First-principles data

langbeinite-type Cs<sub>2</sub>Mg<sub>2</sub>Mo<sub>3</sub>O<sub>12</sub> / r²SCAN / crystal density 4.10 g cm⁻³ / energy above the lowest-energy combination of other phases -30 meV per atom / E<sub>coh</sub> per atom 5.38 eV per atom
monoclinic AlHF<sub>2</sub> in C2/c, No. 15 / r²SCAN+rVV10 / net magnetization 0.00 μB per atom
orthorhombic Ho<sub>3</sub>Ir<sub>3</sub>Ga<sub>8</sub> in Immm, No. 71, (011) facet / r²SCAN / surface formation energy 1.38 J/m2
YOs2Si2 in I4/mmm / r²SCAN+rVV10 / volume per atom 16.6 A^3/atom